Calculated properties

1. PtCu2Al (R-3m): DFT (r2SCAN) density of states within about 0.2 eV of the Fermi level 0.274 states/eV per atom
2. ordered In₀.₇₅Ga₀.₂₅N (P4̄3m): DFT (r2SCAN) calculated smallest direct gap 0.281 eV
3. CsVSe₂O₆ (Cc): PBE+U lattice constant a 5.535 Å, lattice constant b 9.580 Å, lattice constant c 14.27 Å, β of the conventional cell 91.30 °
4. LiInHf2O6 (Pmm2): PET-OMat-S (machine-learned potential) volume 14.5 Å³/atom